Relaxed structures from a DFT study of these cases:
- an O vacancy with added N near the interface of amorphous HfO2 on amorphous Al2O3
- an O vacancy near the interface of amorphous HfO2 on amorphous Al2O3

They can include metastable forms and reference structures, such as a clean host or a free molecule. Learned potentials proposed many of the starting structures, and made any amorphous part.

A periodic cell (Al52Hf40NO157, charge +3), relaxed in r2SCAN:
250
Lattice="11 0 0 0 11 0 0 0 23.3476" pbc="T T T"
O 0.785 4.494 0.141
Al 3.374 7.145 0.072
Hf 0.095 6.536 0.215
Hf 1.218 9.492 0.328
Hf 4.717 2.24 0.441
O 9.699 3.093 0.53
O 2.471 0.14 0.551
O 3.8 5.437 0.584
O 7.1 7.248 0.595
Hf 8.201 1.839 0.796
Hf 4.535 9.986 1.04
O 10.061 8.161 1.139
Hf 8.115 8.909 1.094
O 1.662 7.637 1.321
O 4.434 7.787 1.415
O 8.598 10.953 1.418
O 7.593 4.977 1.532
O 0.981 1.88 1.641
Hf 5.522 5.742 1.74
O 6.338 9.774 1.808
O 5.147 3.693 1.937
O 4.465 1.058 2.016
O 10.344 5.655 2.046
Hf 0.133 3.705 2.1
O 0.863 9.918 2.319
O 7.146 1.75 2.616
Hf 2.321 0.642 2.717
O 3.467 9.856 2.802
O 1.794 4.253 2.945
Hf 10.955 8.134 3.006
O 8.519 9.029 3.137
Hf 3.154 7.889 3.214
Hf 8.579 5.269 3.291
Hf 7.429 10.852 3.315
O 6.767 6.499 3.385
O 9.619 3.461 3.499
O 4.222 6.201 3.458
Hf 5.335 2.505 3.629
O 1.477 6.989 3.738
O 3.488 1.71 4.101
O 9.63 6.98 4.126
O 7.128 3.944 4.237
O 9.021 0.468 4.407
O 1.23 0.871 4.379
O 4.54 4.067 4.548
Hf 2.662 5.012 4.485
Hf 7.661 7.946 4.686
O 6.422 9.682 4.667
Hf 8.46 2.429 4.946
O 0.011 9.025 4.864
O 6.536 1.478 5.114
Hf 5.874 5.535 5.195
O 3.372 8.162 5.283
Hf 10.796 10.985 5.374
O 7.99 5.958 5.469
O 1.927 3.528 5.644
O 5.979 7.496 5.837
Hf 2.631 1.546 5.975
O 1.502 6.043 6.011
Hf 10.713 7.214 6.035
O 4.2 0.125 6.147
O 10.288 1.927 6.057
Hf 4.9 9.252 6.062
O 10.313 5.113 6.158
O 8.751 8.578 6.227
O 4.064 5.605 6.406
O 4.333 2.574 6.7
O 1.471 10.968 6.724
O 8.311 3.179 6.806
O 6.45 4.911 7.083
Hf 5.74 1.152 7.229
Hf 0.919 4.295 7.228
Hf 8.55 5.12 7.234
Hf 2.84 7.074 7.184
O 1.104 8.215 7.305
O 10.042 10.607 7.374
O 7.848 0.813 7.563
Hf 8.133 9.825 7.624
O 6.131 10.004 7.572
O 1.581 2.429 7.843
Hf 4.785 4.149 7.823
O 9.867 6.941 7.878
O 3.898 8.624 7.946
Hf 9.581 1.818 7.967
Hf 0.804 9.963 8.313
O 2.269 5.41 8.414
O 10.142 3.939 8.479
O 6.094 2.692 8.69
O 4.419 0.741 8.837
O 8.128 5.846 9.204
O 3.687 3.139 9.319
O 0.003 0.843 9.38
O 4.831 5.673 9.357
O 8.61 9.314 9.48
O 2.245 10.607 9.484
Hf 4.325 9.808 9.634
Hf 2.09 1.702 9.691
Hf 9.641 7.427 9.801
O 8.831 2.165 9.878
O 5.933 8.407 10.042
O 0.338 8.539 9.997
Hf 6.453 6.468 10.252
Hf 5.243 1.989 10.44
Hf 9.168 4.1 10.366
Hf 3.185 4.808 10.351
O 1.538 3.69 10.54
O 5.805 10.929 10.713
O 10.278 5.908 10.995
Hf 7.299 9.676 11.123
O 3.486 1.399 11.214
O 7.395 4.421 11.155
O 2.393 6.735 11.155
O 3.329 9.109 11.2
Hf 10.1 1.029 11.252
O 8.126 7.604 11.306
O 4.668 3.892 11.473
O 1.089 1.5 11.694
Hf 1.411 9.005 11.716
O 8.196 0.398 11.775
O 10.152 3.11 11.82
Al 0.911 3.34 12.143
N 2.728 6.013 12.116
O 10.799 10.207 12.097
O 6.035 6.283 12.179
Al 6.115 4.308 12.352
O 6.323 2.336 12.62
Al 10.615 6.202 12.732
Al 2.615 1.268 12.76
Al 7.353 7.207 13.018
O 0.82 7.531 13.035
O 7.01 9.044 13.024
O 0.741 4.888 13.093
Al 7.979 1.481 13.247
O 1.959 10.518 13.287
O 2.14 2.935 13.421
O 8.915 6.098 13.435
O 9.808 1.021 13.536
O 4.108 0.713 13.659
Al 2.509 6.743 13.901
Al 0.176 10.825 13.889
O 6.541 4.613 14.041
Al 5.48 1.674 14.104
O 3.328 8.287 14.103
O 8.577 2.953 14.166
Al 8.27 4.645 14.324
Al 3.481 10.101 14.31
O 6.896 0.583 14.392
O 4.232 5.94 14.482
Al 6.778 9.817 14.621
Al 1.455 4.103 14.735
O 6.693 7.278 14.789
Al 10.132 2.228 14.916
O 0.738 1.264 14.995
Al 4.814 7.62 15.033
Al 5.239 4.701 15.233
O 1.809 5.85 15.237
O 5.121 9.535 15.19
O 10.644 9.745 15.185
O 10.711 3.939 15.329
O 5.088 2.88 15.388
O 8.08 9.271 15.679
O 2.985 10.839 15.832
O 8.349 5.298 15.953
Al 8.093 7.439 15.997
Al 2.102 1.372 16.11
O 2.294 3.234 16.061
O 9.424 1.291 16.233
O 9.891 7.172 16.172
Al 9.22 10.482 16.386
Al 10.168 5.275 16.536
Al 10.99 8.549 16.472
O 4.282 7.417 16.708
O 5.759 4.955 16.948
Al 2.139 6.294 16.945
Al 4.284 10.357 17.052
Al 5.411 2.449 17.155
O 1.554 7.995 17.155
O 5.241 0.778 17.276
O 7.15 2.907 17.381
Al 7.539 4.708 17.441
O 0.597 5.606 17.487
Al 8.403 1.7 17.588
O 7.302 7.202 17.571
O 10.306 9.775 17.619
O 7.966 0.009 17.672
O 2.442 1.571 17.805
Al 2.484 3.406 17.851
Al 5.558 7.663 17.875
O 9.499 4.387 17.979
O 3.111 5.227 17.97
O 5.505 9.392 18.04
O 2.937 10.098 18.256
O 4.338 3.207 18.443
Al 4.819 5.02 18.523
Al 2.077 8.692 18.716
Al 6.868 10.238 18.764
O 1.107 3.579 18.987
O 9.089 2.062 19.137
Al 0.081 5.083 19.14
O 7.565 5.155 19.165
O 5.27 6.618 19.239
Al 10.654 10.408 19.239
Al 2.65 0.524 19.31
Al 7.988 6.98 19.343
O 9.715 6.852 19.55
O 0.822 0.648 19.585
Al 8.774 3.836 19.621
O 7.633 8.842 19.564
O 0.62 9.003 19.664
O 3.007 7.937 19.99
O 6.677 0.433 20.124
O 1.079 6.253 20.084
Al 0.959 2.322 20.215
O 2.713 2.014 20.327
O 5.324 4.445 20.311
Al 3.945 3.22 20.441
O 9.414 10.779 20.395
Al 8.246 1.279 20.546
Al 10.982 7.588 20.486
O 10.219 4.211 20.581
O 3.736 10.653 20.604
Al 2.67 6.329 20.845
O 7.794 3.038 20.876
Al 5.708 6.096 21.024
O 7.272 6.966 21.093
O 2.968 4.552 21.174
Al 3.961 8.894 21.181
Al 5.268 0.297 21.282
Al 7.242 8.716 21.278
O 5.038 2.24 21.463
O 5.65 9.368 21.54
Al 6.358 3.487 21.675
O 4.32 6.977 21.758
O 0.478 2.416 21.926
Al 9.567 10.639 22.143
O 0.125 8.123 22.186
O 8.52 1.034 22.309
Al 10.394 3.859 22.365
O 8.426 9.305 22.449
O 6.349 5.093 22.48
O 1.983 6.377 22.528
O 9.488 5.556 22.716
O 3.146 8.938 22.859
O 0.132 10.962 22.858
Al 2.544 4.548 22.952
O 5.201 0.351 23.06
Al 1.368 1.521 23.255
O 6.638 2.698 23.303
O 2.849 2.781 23.26
Al 7.813 5.768 23.255

A periodic cell (Al52Hf40NO157, charge +1), relaxed in r2SCAN:
250
Lattice="11 0 0 0 11 0 0 0 23.3476" pbc="T T T"
O 0.769 4.491 0.143
Al 3.33 7.147 0.057
Hf 0.086 6.536 0.236
Hf 1.208 9.487 0.348
Hf 4.699 2.241 0.432
O 2.44 0.148 0.538
O 9.678 3.083 0.522
O 3.775 5.431 0.552
O 7.155 7.25 0.601
Hf 8.181 1.834 0.799
Hf 4.55 9.967 1.014
Hf 8.125 8.923 1.093
O 1.742 7.605 1.243
O 10.103 8.207 1.151
O 4.457 7.787 1.358
O 8.618 10.963 1.428
O 7.544 4.957 1.575
O 0.974 1.893 1.659
Hf 5.45 5.745 1.775
O 6.353 9.779 1.814
O 5.109 3.69 1.921
O 4.442 1.071 2.002
O 10.271 5.641 2.03
Hf 0.107 3.725 2.128
O 0.883 9.893 2.344
O 7.1 1.726 2.603
Hf 2.318 0.649 2.732
O 3.456 9.871 2.709
O 1.733 4.318 2.971
Hf 3.056 7.911 3.143
Hf 10.829 8.218 3.108
O 8.527 9.029 3.153
Hf 8.537 5.267 3.339
O 4.105 6.213 3.388
O 6.698 6.48 3.415
Hf 7.432 10.86 3.357
O 9.605 3.471 3.549
Hf 5.304 2.517 3.628
O 1.348 7.061 3.739
O 3.465 1.738 4.096
O 9.572 6.97 4.161
O 7.117 3.938 4.275
O 1.237 0.821 4.424
O 9.013 0.505 4.455
O 4.538 4.11 4.506
Hf 2.636 5.045 4.546
Hf 7.605 7.942 4.708
O 6.422 9.72 4.725
Hf 8.437 2.459 5.029
O 10.933 9.071 4.955
O 6.505 1.508 5.13
O 3.341 8.323 5.08
Hf 5.852 5.54 5.263
Hf 10.78 0.031 5.477
O 7.929 5.975 5.517
O 1.881 3.507 5.607
O 5.894 7.518 5.838
Hf 2.614 1.569 6.02
O 4.183 0.162 6.108
O 1.52 6.04 6.087
Hf 10.727 7.213 6.122
Hf 4.765 9.234 6.065
O 10.292 1.96 6.161
O 10.258 5.147 6.207
O 8.678 8.623 6.202
O 3.977 5.575 6.367
O 4.332 2.65 6.678
O 1.444 10.982 6.822
O 8.271 3.217 6.858
Hf 5.689 1.188 7.201
Hf 0.816 4.231 7.221
O 6.442 4.995 7.164
Hf 8.521 5.166 7.366
O 1.098 8.168 7.385
O 7.792 0.83 7.487
Hf 2.844 6.856 7.516
O 9.973 10.576 7.456
Hf 8.01 9.836 7.575
O 5.976 10.068 7.682
O 1.665 2.433 7.846
Hf 4.812 4.168 7.901
O 9.705 7.008 7.872
O 3.789 8.671 7.916
Hf 9.499 1.829 8.066
Hf 0.729 9.898 8.359
O 10.157 3.841 8.501
O 1.782 5.425 8.562
O 4.092 0.861 8.743
O 6.085 2.667 8.678
O 4.213 5.901 8.903
O 0.002 0.886 9.396
O 3.705 3.251 9.369
O 8.27 5.619 9.404
O 8.39 9.22 9.391
Hf 4.311 9.989 9.484
Hf 2.185 1.728 9.682
O 2.142 10.435 9.69
Hf 9.457 7.359 9.887
O 8.78 2.184 9.976
O 0.191 8.548 9.999
Hf 3.097 4.988 10.323
O 5.676 8.556 10.267
O 5.927 0.121 10.372
Hf 5.309 2.133 10.522
Hf 9.22 4.136 10.494
O 1.602 3.65 10.574
O 2.732 7.149 10.927
O 10.334 5.918 11.044
Hf 7.257 9.739 11.051
O 4.984 4.134 11.222
Hf 10.158 1.028 11.289
O 3.58 1.496 11.259
O 3.566 9.512 11.423
O 8.457 8.018 11.591
Hf 1.46 9.089 11.564
O 1.179 1.439 11.707
O 8.251 0.316 11.806
Hf 4.629 7.815 11.808
O 10.276 3.025 11.872
O 7.927 4.397 11.979
N 3.264 6.21 12.025
O 10.874 10.19 12.115
Al 0.995 3.327 12.172
Al 6.227 4.765 12.229
O 6.196 6.533 12.173
O 6.317 2.144 12.527
Al 10.717 6.252 12.746
Al 2.662 1.242 12.766
O 6.517 9.081 12.915
Al 7.551 7.344 12.981
O 0.997 7.538 12.95
O 0.769 4.876 13.123
Al 7.981 1.44 13.236
O 1.998 10.46 13.328
O 2.225 2.925 13.436
O 9.03 6.25 13.524
O 9.824 0.961 13.559
O 4.139 0.675 13.671
Al 2.542 6.645 13.713
O 3.622 8.23 13.837
Al 0.225 10.786 13.894
Al 5.518 1.651 14.049
O 6.468 4.602 13.984
Al 8.244 4.6 14.009
O 8.56 2.886 14.209
Al 3.525 10.097 14.306
O 6.907 0.542 14.418
O 4.268 5.897 14.495
Al 6.712 9.782 14.601
Al 1.477 4.108 14.719
O 6.73 7.343 14.735
Al 10.138 2.201 14.901
O 0.772 1.248 14.97
Al 4.883 7.534 15.058
Al 5.235 4.609 15.202
O 1.863 5.883 15.176
O 10.69 9.704 15.192
O 10.761 3.876 15.327
O 5.094 9.526 15.308
O 5.104 2.799 15.385
O 8.118 9.245 15.547
O 8.35 5.242 15.814
O 2.993 10.821 15.829
Al 8.13 7.366 15.924
O 2.335 3.239 16.046
Al 2.125 1.371 16.084
O 9.482 1.247 16.243
O 9.905 7.137 16.193
Al 9.229 10.445 16.334
Al 10.16 5.22 16.451
Al 10.992 8.512 16.484
O 4.274 7.389 16.697
O 5.765 4.919 16.907
Al 2.155 6.271 16.901
Al 4.29 10.318 17.043
Al 5.42 2.396 17.154
O 1.559 7.964 17.155
O 7.156 2.861 17.346
Al 7.564 4.66 17.331
O 5.234 0.735 17.38
O 0.61 5.55 17.414
O 7.304 7.21 17.506
Al 8.414 1.66 17.552
O 10.282 9.742 17.613
O 7.944 10.972 17.606
O 2.447 1.567 17.784
Al 2.489 3.404 17.834
O 9.498 4.358 17.919
Al 5.563 7.643 17.855
O 3.125 5.214 17.954
O 5.479 9.355 18.071
O 2.916 10.078 18.238
O 4.352 3.191 18.434
Al 4.849 4.997 18.494
Al 2.066 8.671 18.71
Al 6.846 10.241 18.731
O 1.106 3.564 18.971
O 9.074 2.042 19.11
Al 0.077 5.069 19.081
O 7.557 5.136 19.069
O 5.276 6.596 19.21
Al 10.648 10.393 19.225
Al 2.656 0.514 19.283
Al 7.983 6.966 19.282
O 9.711 6.826 19.509
O 7.649 8.851 19.524
O 0.823 0.634 19.566
Al 8.76 3.829 19.572
O 0.607 8.984 19.659
O 1.083 6.244 20.019
O 3.008 7.928 19.974
O 6.683 0.425 20.108
Al 0.961 2.309 20.204
O 2.715 2.002 20.307
O 5.33 4.44 20.305
Al 3.951 3.209 20.417
O 9.418 10.785 20.389
Al 8.242 1.279 20.532
O 10.204 4.207 20.548
Al 10.97 7.556 20.469
O 3.748 10.646 20.575
O 7.789 3.038 20.848
Al 2.667 6.312 20.811
Al 5.71 6.094 21.012
O 7.264 6.966 21.021
O 2.963 4.535 21.144
Al 7.251 8.71 21.238
Al 3.963 8.884 21.164
Al 5.271 0.293 21.265
O 5.042 2.233 21.441
O 5.656 9.358 21.524
Al 6.36 3.489 21.664
O 4.311 6.966 21.736
O 0.465 2.412 21.915
Al 9.552 10.64 22.137
O 0.088 8.084 22.171
O 8.5 1.033 22.301
Al 10.376 3.863 22.353
O 8.412 9.306 22.436
O 6.377 5.1 22.458
O 1.956 6.353 22.477
O 9.475 5.542 22.718
O 3.133 8.948 22.822
Al 2.522 4.545 22.925
O 0.11 10.947 22.864
O 5.2 0.353 23.043
O 2.831 2.779 23.241
Al 1.349 1.527 23.267
O 6.625 2.702 23.292
Al 7.813 5.728 23.316

A periodic cell (Al52Hf40NO157, charge +5), relaxed in r2SCAN:
250
Lattice="11 0 0 0 11 0 0 0 23.3476" pbc="T T T"
O 0.796 4.474 0.145
Al 3.366 7.128 0.094
Hf 0.114 6.519 0.217
Hf 1.226 9.473 0.336
Hf 4.708 2.216 0.438
O 9.703 3.082 0.53
O 2.478 0.125 0.561
O 3.813 5.413 0.588
O 7.129 7.237 0.588
Hf 8.207 1.829 0.802
Hf 4.551 9.969 1.043
O 10.11 8.166 1.142
Hf 8.149 8.895 1.092
O 1.712 7.615 1.31
O 4.464 7.754 1.427
O 8.621 10.946 1.417
O 7.606 4.962 1.528
O 0.983 1.86 1.643
Hf 5.553 5.742 1.721
O 6.364 9.761 1.778
O 4.477 1.046 2.025
O 5.159 3.679 1.957
Hf 0.136 3.685 2.099
O 10.359 5.653 2.052
O 0.894 9.892 2.337
O 7.155 1.735 2.62
Hf 2.314 0.609 2.716
O 3.492 9.835 2.805
O 1.797 4.218 2.95
Hf 10.981 8.096 3.018
O 8.537 9.016 3.133
Hf 3.191 7.868 3.211
Hf 8.587 5.265 3.293
Hf 7.447 10.832 3.301
O 6.777 6.498 3.371
O 9.615 3.459 3.5
O 4.252 6.155 3.481
Hf 5.349 2.464 3.622
O 1.522 6.943 3.715
O 3.509 1.661 4.125
O 9.642 6.969 4.136
O 7.106 3.942 4.234
O 9.019 0.461 4.409
O 1.22 0.894 4.373
Hf 2.622 5.031 4.484
O 4.503 4.024 4.553
O 6.412 9.668 4.63
Hf 7.666 7.941 4.679
Hf 8.469 2.422 4.944
O 0.037 9.008 4.862
O 6.542 1.47 5.118
Hf 5.867 5.537 5.181
O 3.378 8.154 5.277
Hf 10.795 10.974 5.363
O 7.978 5.949 5.462
O 1.915 3.537 5.653
O 5.98 7.493 5.827
Hf 2.602 1.55 5.976
O 10.275 1.926 6.05
O 1.481 6.058 6.014
Hf 4.909 9.258 6.046
Hf 10.688 7.234 6.065
O 4.201 0.139 6.161
O 10.296 5.133 6.18
O 8.76 8.585 6.212
O 4.051 5.606 6.382
O 4.343 2.602 6.67
O 1.465 10.968 6.698
O 8.297 3.181 6.807
O 6.431 4.923 7.082
Hf 5.785 1.169 7.2
Hf 0.905 4.314 7.233
Hf 8.532 5.122 7.245
Hf 2.838 7.09 7.168
O 1.105 8.223 7.321
O 10.053 10.609 7.368
O 6.16 10.009 7.521
O 7.863 0.817 7.583
Hf 8.151 9.826 7.629
O 1.544 2.435 7.846
Hf 4.76 4.187 7.825
O 9.845 6.973 7.9
O 3.914 8.63 7.928
Hf 9.594 1.83 7.97
Hf 0.808 9.975 8.314
O 2.287 5.407 8.403
O 10.129 3.95 8.485
O 6.072 2.716 8.684
O 4.515 0.731 8.803
O 8.117 5.855 9.213
O 3.666 3.135 9.313
O 10.99 0.838 9.395
O 4.821 5.679 9.364
O 2.303 10.69 9.373
O 8.594 9.329 9.498
Hf 4.312 9.806 9.624
Hf 2.029 1.742 9.711
Hf 9.63 7.449 9.822
O 8.82 2.174 9.876
O 5.908 8.419 10.048
O 0.331 8.579 10.006
Hf 6.444 6.478 10.258
Hf 9.149 4.112 10.373
Hf 3.167 4.819 10.353
Hf 5.223 2.012 10.46
O 1.51 3.716 10.552
O 5.769 10.945 10.72
O 10.259 5.924 11.012
Hf 7.271 9.684 11.132
O 3.462 1.4 11.199
O 7.366 4.423 11.15
O 2.363 6.74 11.166
O 3.251 9.142 11.157
Hf 10.063 1.035 11.263
O 8.101 7.619 11.318
O 4.641 3.898 11.476
O 1.063 1.508 11.695
O 8.161 0.41 11.782
O 10.125 3.115 11.828
Hf 1.364 8.995 11.759
N 2.707 6.018 12.123
O 10.763 10.208 12.112
Al 0.882 3.349 12.155
O 6.012 6.288 12.183
Al 6.09 4.325 12.353
O 6.29 2.342 12.616
Al 2.59 1.27 12.754
Al 10.588 6.201 12.753
Al 7.324 7.217 13.027
O 6.963 9.052 13.032
O 0.712 4.886 13.112
O 0.797 7.522 13.071
Al 7.949 1.49 13.256
O 1.929 10.524 13.292
O 2.12 2.934 13.426
O 8.885 6.107 13.447
O 9.781 1.029 13.539
O 4.077 0.714 13.66
Al 2.492 6.744 13.913
Al 0.146 10.834 13.896
O 6.513 4.617 14.045
Al 5.449 1.682 14.1
O 3.32 8.294 14.095
O 8.549 2.959 14.175
Al 8.242 4.651 14.325
Al 3.447 10.106 14.311
O 6.864 0.595 14.402
O 4.206 5.95 14.495
Al 6.752 9.829 14.629
Al 1.433 4.101 14.74
O 6.667 7.283 14.8
Al 10.104 2.235 14.921
O 0.711 1.271 15
Al 4.797 7.625 15.042
Al 5.211 4.706 15.229
O 1.788 5.846 15.246
O 5.094 9.556 15.227
O 10.623 9.751 15.192
O 10.691 3.94 15.347
O 5.056 2.887 15.387
O 8.06 9.273 15.675
O 2.95 10.829 15.84
O 8.331 5.294 15.96
Al 8.076 7.446 15.997
Al 2.08 1.369 16.102
O 2.272 3.227 16.07
O 9.403 1.29 16.236
O 9.875 7.172 16.175
Al 9.203 10.481 16.379
Al 10.151 5.288 16.53
Al 10.973 8.551 16.474
O 4.275 7.44 16.723
Al 2.112 6.295 16.946
O 5.735 4.952 16.951
Al 4.288 10.318 17.022
Al 5.386 2.465 17.148
O 1.537 7.995 17.16
O 5.156 0.798 17.28
O 7.125 2.9 17.381
Al 7.504 4.693 17.423
O 0.576 5.601 17.497
Al 8.378 1.693 17.585
O 7.302 7.201 17.583
O 10.276 9.77 17.623
O 7.928 0.009 17.658
O 2.439 1.568 17.811
Al 2.473 3.423 17.851
Al 5.559 7.67 17.883
O 9.481 4.391 17.993
O 3.093 5.235 17.967
O 5.521 9.4 18.051
O 2.952 10.083 18.256
O 4.317 3.215 18.45
Al 4.796 5.031 18.52
Al 2.079 8.679 18.719
Al 6.89 10.216 18.789
O 1.097 3.576 18.989
O 9.075 2.054 19.131
Al 0.073 5.1 19.16
O 7.584 5.144 19.152
O 5.274 6.613 19.242
Al 10.652 10.401 19.232
Al 2.667 0.508 19.315
Al 8.009 6.989 19.339
O 0.831 0.645 19.551
Al 8.783 3.811 19.633
O 9.736 6.817 19.555
O 7.678 8.838 19.579
O 0.62 8.999 19.663
O 3.015 7.933 19.995
O 6.686 0.428 20.125
O 1.096 6.25 20.087
Al 0.96 2.313 20.216
O 2.719 2.005 20.321
O 5.355 4.439 20.303
Al 3.964 3.206 20.428
O 9.43 10.793 20.401
Al 10.997 7.582 20.495
Al 8.248 1.274 20.553
O 10.227 4.198 20.584
O 3.737 10.644 20.605
Al 2.686 6.324 20.849
O 7.805 3.034 20.895
Al 5.713 6.091 21.035
O 7.283 6.949 21.08
O 2.997 4.543 21.163
Al 3.973 8.873 21.194
Al 5.28 0.285 21.28
Al 7.26 8.7 21.289
O 5.05 2.231 21.458
O 5.665 9.36 21.522
Al 6.364 3.481 21.689
O 4.327 6.97 21.766
O 0.48 2.397 21.923
O 0.15 8.109 22.191
Al 9.577 10.639 22.151
O 8.511 1.022 22.316
Al 10.404 3.846 22.37
O 8.452 9.29 22.446
O 6.356 5.09 22.491
O 1.994 6.349 22.527
O 9.507 5.545 22.714
Al 2.555 4.531 22.949
O 3.168 8.926 22.872
O 0.145 10.95 22.862
O 5.191 0.339 23.054
Al 1.366 1.499 23.257
O 6.628 2.693 23.32
O 2.849 2.761 23.251
Al 7.836 5.752 23.253
